First-principles data

With transition-state theory on optB88-vdW//r2SCAN+rVV10 (no better than guessing on published processes), we obtain for the initial uptake of tricarbonyl(trimethylenemethane)ruthenium after the inhibitor aniline (100 Pa; a full layer wherever it stays) on bare Ru(0001) versus methylated amorphous SiO₂ (SiOCH model) with 2.8 Si-CH₃ per nm² and 1.4 OH per nm² (precursor at 10 Pa) (remark: r2SCAN+rVV10 missed its lab check on sticking probabilities; first steps on ideal surfaces, not a film's selectivity; one patch of a glass that a learned potential made; the limits are for a further step that takes 1 s or no time; the slab may have a lower form; this approach missed its lab check on selectivity; uptake on Ru(0001) may be too high; uptake on SiOCH is rough) a log10 uptake-rate ratio, Ru(0001) over SiOCH, at 250 °C (lower bound) of 7.5, a log10 uptake-rate ratio, Ru(0001) over SiOCH, at 350 °C (lower bound) of 7.0, a maximum log10 ratio of uptake rates, Ru(0001) over SiOCH, at 250 °C (upper bound) of 9.1 and a maximum log10 ratio of uptake rates, Ru(0001) over SiOCH, at 350 °C (upper bound) of 10.5.